Computed values

Compound; Space group; Case; Theory; Remark; Result
GaAlNAs; R3m; -; r²SCAN; -; electronic density of states near the Fermi level (within about 0.4 eV) 0.104 states/eV per atom
Fe2NiPt5; I4/mmm; -; GGA-PBEsol; -; "electronic density of states near the Fermi level (within about 0.4 eV) 1.019 states/eV per atom; spin polarization ratio near the Fermi energy -49.58 %; largest on-site spin moment 3.202 μ_B; mixing energy relative to FeNi3 and FePt3 in the Pm-3m structure -11.58 meV atom⁻¹"
W3ReS6Se2; Cm; P substituting for Se (next to 2 Re and 1 W), 16.7% P; PBE+D3(BJ); doubtful; electronic density of states near the Fermi level (within about 0.4 eV) 0.206 states/eV per atom
platinum nickel silicide PtNi3Si4; Pm, No. 6; -; GGA-PBE; -; electronic density of states near the Fermi level (within about 0.4 eV) 0.302 states/eV per atom